Simulation summary

## VMo3Cu4Al4 [I4mm]
r2SCAN+SOC results
volume per atom: 13.9 Å³ per atom

## trigonal Sr3Ga3Ge2SbO14 [P321], ε_biax = +3% in the (0001) plane, all other strains zero
DFT-r2SCAN results
lowest q = 0 optical phonon frequency ν_opt (minus sign if imaginary): 37.54 cm⁻¹
orientationally averaged electronic relative permittivity ε_r,∞: 3.225
mean long-wavelength refractive index: 1.796
birefringence Δn (n_e − n_o): 0.009

## tetragonal In2GaAlP4 [P-4m2]
PET-OMat-S+D3(BJ) (machine-learned potential) results
remark: without LO-TO splitting
highest phonon wavenumber at q = 0 (without LO–TO splitting): 428 cm⁻¹

## cubic HfCo2Ga [Fm-3m], [111] axis strained uniaxially by -1%
DFT-PBEsol results
remark: without LO-TO splitting
highest phonon wavenumber at q = 0 (without LO–TO splitting): 227 cm⁻¹

## Ba2NF [R-3m], +1.6% biaxial strain in the (0001) plane
vdW-DF2 results
theoretical bandgap energy: 1.00 eV

## orthorhombic HfGeO4 (hafnium germanate) [Pmmm]
DFT-r2SCAN results
remark: doubtful: two programs disagree under PBEsol
direction-averaged lattice contribution to the thermal conductivity at room temperature: 7.716 W/m-K
isotopically pure lattice thermal conductivity κ_pure at room temperature, averaged over x, y and z: 7.760 W/m-K

## cubic K2LiYI6 [Fm-3m]
DFT-HSE06 results
ΔH_f: -1.60 eV atom⁻¹

## cubic Pd2AuSn [Fm-3m]
v2-sregTM results
density of electronic states g(E) within roughly 0.2 eV on either side of the Fermi level: 0.384 states/eV per atom
mean magnitude of the group velocity on the Fermi surface: 9.529 10⁵ m/s

## theta-Al2Cu
r2SCAN+rVV10 results
remark: doubtful: it includes the strain energy of another functional's geometry
ΔH_f: -0.16 eV atom⁻¹
experiment: formation enthalpy -40.2 kJ/mol (θ)

## monoclinic HgSbP [Cm], [010] axis strained uniaxially by +0.8%
rVV10 results
lowest q = 0 optical phonon frequency ν_opt (minus sign if imaginary): 27.10 cm⁻¹

## La3ScS4 [Cmmm], on the lattice of La3YS4
DFT-PBEsol results
theoretical bandgap energy: 0.00 eV

## ZrPtS3Te [P3m1], -1% biaxial strain in the (0001) plane
r2SCAN+rVV10+SOC results
volume per atom: 22.7 Å³ per atom

## In5PAs4 [I-4]
DFT-r2SCAN results
lattice constant a: 9.592 Å
c: 6.067 Å
calculated density: 5.382 g/cm^3
average nearest-neighbor distance ⟨d_NN⟩: 2.604 Å

## Ca2ZnO3 [P-3m1]
DFT (LDA) results
directional harmonic mean hole mass ⟨1/m_h*⟩⁻¹: 0.845 m0
Hill shear modulus: 57.61 GPa
VRH-averaged elastic modulus E: 153.2 GPa
stiffness matrix element C11: 235.3 GPa
stiffness matrix element C12: 127.1 GPa

## In3P2As [Imm2]
DFT-PBEsol results
theoretical bandgap energy: 0.22 eV

## rhombohedral Cs2K2ZnP2 [R-3m], under biaxial strain of +0.75% in the (11-20) plane
HSEsol results
theoretical bandgap energy: 1.49 eV